Simulation summary

## the aqueous conversion of [Cu(C9H6NO)(H2O)4]⁺ (octahedral, doublet, ligand bound by 1 phenolic O and 1 ring N) to [Cu(C9H6NO)(H2O)3]⁺ (square pyramidal, doublet, ligand bound by 1 phenolic O and 1 ring N), balanced by liquid water; ligand, in any protonation state: 8-hydroxyquinolinate
ωB97M-V/SMD//B3LYP-D4 with no outer waters results
remark: not checked against measurements
change in standard Gibbs free energy at 25 °C: -1.0 kJ/mol

## aqueous conversion of [VO(HPO4)(H2O)4] (distorted octahedral, doublet, ligand bound by 1 phosphoryl O, protonated at phosphoryl O) to [VO(HPO4)(H2O)2] (square pyramidal, doublet, ligand bound by 2 phosphoryl O, protonated at phosphoryl O), balanced by liquid water; ligand, in any protonation state: phosphate
r²SCAN-D4/SMD//B3LYP-D4 with no outer waters results
remark: not checked against measurements
change in standard Gibbs free energy at 25 °C: -2.4 kJ/mol